Simulation summary

According to DFT-LDA, α-plumbous oxide in P4/nmm, No. 129 (-0.8% uniaxial deformation along [100]) has a lowest optical phonon frequency at Γ (imaginary shown as negative) of 90.79 cm⁻¹.

At the GGA-PBEsol level, SrMgZnIn₂ in I4̄m2, No. 119 shows a lowest optical phonon frequency at Γ (imaginary shown as negative) of 53.73 cm⁻¹, a ρph(300 K) in the ab plane of 20.79 uOhm cm, a phonon-limited resistivity along the c axis at 300 K of 17.41 uOhm cm, an electron-phonon coupling parameter of 0.469 and a mean free path le of conduction electrons at 300 K of 7.746 nm.

At the HSE level, Ta₂GaC MAX phase (-1.2% uniaxial deformation along [11̄00]) shows a lowest optical phonon frequency at Γ (imaginary shown as negative) of 63.72 cm⁻¹.

According to SevenNet-l3i5 (machine-learned potential), CaLaCu in Cmcm, No. 63 (with the lattice vectors of CaLaNi) has a lowest optical phonon frequency at Γ (imaginary shown as negative) of 37.47 cm⁻¹.

According to vdW-DF2, wurtzite indium monoarsenide (+1.6% uniaxial deformation along [0001], cell otherwise fixed) has a lowest optical phonon frequency at Γ (imaginary shown as negative) of 40.17 cm⁻¹.

At the r²SCAN level, Ba₃SrTa₂O₉ in P3̄m1, No. 164 shows a lowest optical phonon frequency at Γ (imaginary shown as negative) of -89.30 cm⁻¹.

According to AM05, Co₂TaSi₂ in I4/mmm, No. 139 has a lowest optical phonon frequency at Γ (imaginary shown as negative) of 133.1 cm⁻¹.

According to optB88-vdW, hexagonal-diamond germanium in P6₃/mmc, No. 194 (+1% uniaxial deformation along [11̄00]) has a lowest optical phonon frequency at Γ (imaginary shown as negative) of 48.51 cm⁻¹.

At the GGA-PBEsol level, Zr₂RuN₃ in P3̄m1, No. 164 shows a lowest optical phonon frequency at Γ (imaginary shown as negative) of 141.0 cm⁻¹.

According to GGA-PBEsol, ordered Mg₀.₂₅Cd₀.₅Hg₀.₂₅Te in P3m1, No. 156 has a lowest optical phonon frequency at Γ (imaginary shown as negative) of 20.54 cm⁻¹, an average lattice thermal conductivity at 300 K of 2.277 W/m-K, a phonon thermal conductivity κph in the plane normal to c at 300 K of 2.503 W/m-K and a direction-averaged lattice contribution to the thermal conductivity at 300 K with every element isotopically pure of 2.303 W/m-K.

At the r²SCAN level, dialuminum triselenide in Cc, No. 9 ((001) biaxial strain, ε∥ = +2%, ε⊥ = 0) shows a lowest optical phonon frequency at Γ (imaginary shown as negative) of 55.40 cm⁻¹, a mean electronic dielectric constant ε∞ of 5.196 and a static refractive index n(0) averaged over directions of 2.280.

At the r²SCAN level, Pb₃SnSe₄ in Cmmm, No. 65 shows a lowest optical phonon frequency at Γ (imaginary shown as negative) of -39.72 cm⁻¹.

At the r²SCAN level, LaGaSe₂ in P2₁, No. 4 (under biaxial strain of +1% in the (001) plane) shows a lowest optical phonon frequency at Γ (imaginary shown as negative) of 60.75 cm⁻¹.

At the DFT-LDA level, W2GeP in P4mm shows a lowest optical phonon frequency at Γ (imaginary shown as negative) of 142.5 cm⁻¹.

According to GFN1-xTB (tight binding), Pd₈Ga in I4/mmm, No. 139 has a lowest optical phonon frequency at Γ (imaginary shown as negative) of 86.57 cm⁻¹.

According to rVV10, orthorhombic germanium(II) selenide (+1% uniaxial deformation along [010], cell otherwise fixed) has a lowest optical phonon frequency at Γ (imaginary shown as negative) of 22.61 cm⁻¹.